Calculated properties

- Mg3CdTe4 (P-4m2), electrons: r2SCAN+SOC maximum S²σ/τ at 600 K for abs(S) ≥ 100 μV/K 4.6 ×10¹⁰ W/(m K² s)